Calculated properties

- Cu2O(100) model of Cu native oxide (5.6 bridging OH nm⁻²) compared with the methylated amorphous SiO2 model of SiOCH (2.8 Si-CH3 nm⁻², 1.4 OH nm⁻²), initial uptake of bis(ethylcyclopentadienyl)ruthenium after the inhibitor ethanol (100 Pa; a layer with a one-molecule gap in each cell wherever it stays), gas-phase precursor at a pressure of 10 Pa: transition-state theory on r²SCAN+rVV10 (no better than guessing on published processes) (remark: this method missed its lab check on sticking probabilities; first steps on ideal surfaces, not a film's selectivity; one patch of a glass that a learned potential made; the limits are for a further step that takes 1 s or no time; the slab may have a lower form; this approach missed its lab check on selectivity; uptake on SiOCH is rough; uptake on oxidised Cu is rough) lower limit of log10 of the uptake rate on oxidized Cu over that on SiOCH at 150 °C 1.5, upper bound of the log10 uptake-rate ratio of oxidised Cu to SiOCH at 150 °C 5.5